Calculated properties

formula; symmetry; method; incompressibility [GPa]
InGa2As2Sb; P1; PET-OMAD-S (machine-learned potential); 54